Simulation summary

TiNi2B2 (space group I4/mmm)
functional: SevenNet-l3i5 (machine-learned potential)
energy of formation: -0.7 eV/atom

Ag₂ZnGeS₃Te (space group #8)
functional: WC
energy of formation: -0.3 eV/atom

Ti2ZnAl (space group P4/mmm)
functional: r²SCAN
energy of formation: -0.3 eV/atom

SrCaIn2Sn8 (space group C2/m)
functional: vdW-DF2
remark: doubtful: it includes the strain energy of another functional's geometry
energy of formation: -0.1 eV/atom

VZrCN (space group #160)
functional: HSE
energy of formation: -1.0 eV/atom

YGaSe3 (space group P3m1)
functional: MACE-MPA-0+D3(BJ) (machine-learned potential)
energy of formation: -1.2 eV/atom

ordered Hg₀.₇₅Zn₀.₂₅S₀.₂₅Te₀.₇₅ (space group #160)
functional: mBEEF
energy of formation: -0.3 eV/atom

ordered In₀.₅Ga₀.₅As₀.₇₅Sb₀.₂₅ (space group #156)
functional: PET-OMat-S (machine-learned potential)
energy of formation: -0.2 eV/atom

In₄LiI₅ (space group #166)
functional: r²SCAN
energy of formation: -0.8 eV/atom

NaAuICl (space group R3m)
functional: GGA-PBEsol
energy of formation: -0.8 eV/atom

Rb₂AuBr (space group #63)
functional: PET-MAD-S 1.6 (machine-learned potential)
energy of formation: -1.2 eV/atom

BeZn₃Te₃S (space group #8)
functional: WC
energy of formation: -0.5 eV/atom

ScZrCu₆ (space group #123)
functional: optB86b-vdW
remark: doubtful: it includes the strain energy of another functional's geometry
energy of formation: 0.0 eV/atom

ordered GeS₀.₈Se₀.₂ (space group #166)
functional: DFT-LDA
energy of formation: -0.3 eV/atom

Na4KI5 (space group Immm)
functional: PET-OMat-S (machine-learned potential)
energy of formation: -1.4 eV/atom

ordered Cd₀.₁₂₅Hg₀.₅Zn₀.₃₇₅Te (space group #156)
functional: r²SCAN+D4
energy of formation: -0.3 eV/atom